Simulation summary

1. PdRh3 (P-6m2, no. 187): AM05 volume 13.7 Å³/atom
2. tetragonal silver tetraiodocadmate (I-42m, no. 121), (100) in-plane biaxial strain of -2.4%: DFT (PBEsol) volume 35.5 Å³/atom